According to HSE06 ΔSCF, a Si atom (bonded to 3 C at 1.94 to 1.96 Å; 0.0 Å from the defect's centre; 0.2 Å into the 4H-SiC from the interface) at a Si dangling bond (backed by three C) (charge -1; 0.2 Å into the 4H-SiC from the interface) in a stack of SiO₂/4H-SiC(1-100) stack (remark: atoms' shifts narrowly missed their lab check; one small model of the interface; the frozen core made Si's shifts 12% too large in test molecules) has a Si 2p binding energy shift with respect to the same atom without the defect of -2.09 eV.
According to PBEsol ΔSCF on HSE06 geometries, a Si atom (bonded to 1 H at 1.46 Å and 3 O at 1.60 to 1.64 Å; bonded to the added H; 1.8 Å into the amorphous SiO2 from the interface) at interstitial H (charge -1; 3.1 Å into the amorphous SiO2 from the interface) in a stack of (001)-oriented monoclinic HfO₂ on amorphous SiO₂ (remark: atoms' shifts narrowly missed their lab check; one small model of the interface; the frozen core made Si's shifts 12% too large in test molecules) has a Si 2p CLS vs. mean BE inside defect-free a-SiO₂ of -1.22 eV, a Si 2p initial-state shift with respect to the average binding energy in the interior of the amorphous SiO₂ without the defect of -0.84 eV and a screening contribution to the Si 2p binding-energy shift with respect to the average inside the a-SiO₂ without the defect of -0.38 eV.
According to r²SCAN ΔSCF, a Ptᵢ center in 4H-silicon carbide (P6₃mc) (4H polytype, charge 0, atom: Si with 3 C at 1.79 to 2.05 Å and 1 Pt at 2.13 Å, 2.1 Å from the defect) (remark: such values missed their lab check; the frozen core may make Si's shifts 10 to 20% too large) has a Si 2p XPS chemical shift vs. the equivalent site in the defect-free crystal of -0.27 eV, a Si 2p binding energy minus its site-averaged value in the defect-free lattice of -0.29 eV, an initial-state Si 2p binding-energy shift with respect to the corresponding site in the pristine crystal of 0.10 eV and a final-state relaxation contribution to the Si 2p BE shift from the perfect-lattice value at the same site of -0.37 eV.
According to r²SCAN ΔSCF on HSE06 geometries, a Si atom (bonded to 3 Si at 2.35 to 2.45 Å; 0.0 Å from the defect's centre; 0.5 Å into the Si from the interface) at a Si dangling bond (backed by three Si) (charge -1; 0.5 Å into the Si from the interface) in a stack of Si(001)–SiO₂ interface (remark: atoms' shifts narrowly missed their lab check; one small model of the interface; the frozen core made Si's shifts 12% too large in test molecules) has a Si 2p binding energy minus its mean over interior atoms of the silicon without the defect of -1.40 eV.
According to HSE06 ΔSCF, a Si atom (bonded to 1 H at 1.51 Å, 1 O at 1.72 Å and 3 Si at 2.36 to 2.45 Å; bonded to the added H; 0.4 Å into the Si0.75Ge0.25 from the interface) at interstitial H (charge -1; 0.1 Å into the Si0.75Ge0.25 from the interface) in a stack of SiO2 on Si0.75Ge0.25(110) strained to Si (remark: atoms' shifts narrowly missed their lab check; one small model of the interface; the frozen core made Si's shifts 12% too large in test molecules) has a Si 2p core-level shift relative to the mean binding energy inside defect-free Si₀.₇₅Ge₀.₂₅ of -0.08 eV.
At the PBEsol ΔSCF on HSE06 geometries level, a Si atom (bonded to 3 N at 1.80 to 2.12 Å; 3.4 Å from the defect's centre; 6.3 Å into the amorphous Si3N4 from the other interface) at an N vacancy (charge -2; spin moment 1 μB; 4.6 Å into the amorphous Si3N4 from the interface) in a stack of SiO₂/Si₃N₄ stack (remark: atoms' shifts narrowly missed their lab check; one small model of the interface; the mean of any spin-split line; atoms move off their sites; the frozen core made Si's shifts 12% too large in test molecules) shows a Si 2p CLS vs. mean BE inside defect-free a-Si₃N₄ of -2.34 eV.
At the r²SCAN ΔSCF on HSE06 geometries level, a Si atom (bonded to 2 Ge at 2.39 Å and 1 Si at 2.48 Å; 2.0 Å from the defect's centre; 4.9 Å into the Si0.5Ge0.5 from the interface) at a Si vacancy (charge 0; 3.5 Å into the Si0.5Ge0.5 from the interface) in a stack of heteroepitaxial Si₀.₅Ge₀.₅ on Si(001) constrained to the substrate's in-plane lattice constant (remark: atoms' shifts narrowly missed their lab check; one small model of the interface; the frozen core made Si's shifts 12% too large in test molecules) shows a Si 2p core-level shift relative to the mean binding energy inside defect-free Si₀.₅Ge₀.₅ of 0.01 eV.
According to r²SCAN ΔSCF on HSE06 geometries, a Si atom (bonded to 4 O at 1.58 to 1.79 Å; 5.2 Å from the defect's centre; 4.5 Å into the amorphous SiO2 from the interface) at an O vacancy with added 2 H (charge +4; 0.2 Å into the amorphous SiO2 from the interface) in a stack of a-SiO₂-coated a-InGaZnO₄ (model structure 2) (remark: atoms' shifts narrowly missed their lab check; one small model of the interface; atoms move off their sites; the passivant doesn't stay bonded at the defect; the frozen core made Si's shifts 12% too large in test molecules) has a Si 2p binding energy shift with respect to the same atom without the defect of 3.36 eV.